At the Stillinger-Weber (force field) level, Hg2Zn3S5 (space group R3m) shows an elastic stiffness c44 of 22.36 GPa, a ν_VRH of 0.356, a polycrystalline P-wave velocity of 4.638 km s⁻¹, a transverse acoustic velocity v_T in polycrystalline form of 2.195 km s⁻¹ and a Debye temperature from elastic wave velocities of 263.2 K.

According to PET-OMAD-S (machine-learned potential), AlC2Zr5 (space group P-6m2, hexagonal) has an elastic stiffness c44 of 40.23 GPa, a ν_VRH of 0.282, a polycrystalline P-wave velocity of 5.469 km s⁻¹, a transverse acoustic velocity v_T in polycrystalline form of 3.014 km s⁻¹ and a Debye temperature from elastic wave velocities of 385.0 K.

According to PET-OMAD-S (machine-learned potential), Al2CO (space group I-42d) has an elastic stiffness c44 of 111.0 GPa and a ν_VRH of 0.297.

At the EAM (force field) level, CuAg (space group P-6m2) shows an elastic stiffness c44 of 30.32 GPa, a ν_VRH of 0.366, a polycrystalline P-wave velocity of 4.064 km s⁻¹, a transverse acoustic velocity v_T in polycrystalline form of 1.866 km s⁻¹ and a Debye temperature from elastic wave velocities of 254.2 K.

At the SevenNet-0 (machine-learned potential) level, WNi3Mg2 (space group P4/mmm) (remark: doubtful: it relaxed to a cell whose proportions differ from the given one's by over 8%) shows an elastic stiffness c44 of 62.13 GPa, a ν_VRH of 0.395, a polycrystalline P-wave velocity of 4.640 km s⁻¹, a transverse acoustic velocity v_T in polycrystalline form of 1.934 km s⁻¹ and a Debye temperature from elastic wave velocities of 269.4 K.

According to MACE-MPA-0 (machine-learned potential), Fe3PbSi2 (space group P-6m2, hexagonal) has an elastic stiffness c44 of 23.23 GPa, a ν_VRH of 0.348, a polycrystalline P-wave velocity of 4.981 km s⁻¹, a transverse acoustic velocity v_T in polycrystalline form of 2.402 km s⁻¹ and a Debye temperature from elastic wave velocities of 320.8 K.

At the WC level, InPbSb (space group P63mc) shows an elastic stiffness c44 of 28.65 GPa, a ν_VRH of 0.307, a polycrystalline P-wave velocity of 2.742 km s⁻¹, a transverse acoustic velocity v_T in polycrystalline form of 1.446 km s⁻¹ and a Debye temperature from elastic wave velocities of 153.3 K.

At the MACE-MPA-0 (machine-learned potential) level, Co2NiTi (space group P4/mmm, tetragonal) shows an elastic stiffness c44 of 154.4 GPa, a ν_VRH of 0.273, a polycrystalline P-wave velocity of 6.812 km s⁻¹, a transverse acoustic velocity v_T in polycrystalline form of 3.806 km s⁻¹ and a Debye temperature from elastic wave velocities of 554.7 K.